[r²SCAN] ZrCa6O8 in Fm-3m, No. 225: lattice thermal conductivity along a at 600 K by the Boltzmann equation in r2SCAN = 3.75 W/(m K), lattice thermal conductivity along b at 600 K by the Boltzmann equation in r2SCAN = 3.75 W/(m K), lattice thermal conductivity along c at 600 K by the Boltzmann equation in r2SCAN = 3.75 W/(m K), free path beyond which half of the heat is carried at 600 K by the Boltzmann equation in r2SCAN = 27.6 nm, mean lattice thermal conductivity with one isotope of each element at 600 K by the Boltzmann equation in r2SCAN = 3.77 W/(m K), share of the heat-carrying phonons' scattering that is by four-phonon collisions at 600 K by the Boltzmann equation in r2SCAN = 8.7 %
[an optimally tuned hybrid] gamma-lithium tetrathiophosphate: computed band gap = 5.02 eV
[Boltzmann equation in r2SCAN, with Na's mass set to 200] RuCa3NaO6 in R-3c, No. 167, temperature: 300, mass of: Na, mass: 200.0 (remark: without scattering by spins): mean lattice thermal conductivity at 300 K by the Boltzmann equation in r2SCAN, with one element's mass changed = 3.38 W/(m K), lattice thermal conductivity in its best direction at 300 K by the Boltzmann equation in r2SCAN, with one element's mass changed = 4.49 W/(m K), lattice thermal conductivity in its worst direction at 300 K by the Boltzmann equation in r2SCAN, with one element's mass changed = 2.82 W/(m K), ratio of the best direction's lattice thermal conductivity to the worst's at 300 K by the Boltzmann equation in r2SCAN, with one element's mass changed = 1.59, mean lattice thermal conductivity with one isotope of each element at 300 K by the Boltzmann equation in r2SCAN, with one element's mass changed = 3.39 W/(m K), lattice thermal conductivity along a at 300 K by the Boltzmann equation in r2SCAN, with one element's mass changed = 2.82 W/(m K)
[Boltzmann equation in r2SCAN, with In's mass set to 60] InSc2O in P6_3/mmc, No. 194, temperature: 300, grain: 20, mass of: In, mass: 60.0 (remark: without scattering by electrons; metallic, and in good metals electrons carry most of the heat; the lattice part leaves out scattering by electrons, so may be too high): mean lattice thermal conductivity at 300 K by the Boltzmann equation in r2SCAN, with one element's mass changed = 11.92 W/(m K), lattice thermal conductivity in its best direction at 300 K by the Boltzmann equation in r2SCAN, with one element's mass changed = 13.63 W/(m K), lattice thermal conductivity in its worst direction at 300 K by the Boltzmann equation in r2SCAN, with one element's mass changed = 8.49 W/(m K), ratio of the best direction's lattice thermal conductivity to the worst's at 300 K by the Boltzmann equation in r2SCAN, with one element's mass changed = 1.61, mean lattice thermal conductivity with one isotope of each element at 300 K by the Boltzmann equation in r2SCAN, with one element's mass changed = 11.93 W/(m K), lattice thermal conductivity along a at 300 K by the Boltzmann equation in r2SCAN, with one element's mass changed = 13.63 W/(m K)
[r²SCAN] AlIn3N4 in Cm, No. 8: density = 6.26 g/cm³, energy above competing phases = 69 meV/atom, cohesive energy = 4.16 eV/atom
[r²SCAN] LaZnAl3 in I4mm, (100) surface: work function = 3.93 eV
[r²SCAN] Zn5Cu2Ru in I4/mmm, No. 139: shear modulus = 54 GPa, Young's modulus = 145 GPa
[r2SCAN+rVV10, from the Fermi surface] Tl4CsSb2 in Cmmm, No. 65: mean plasma frequency = 2.89 eV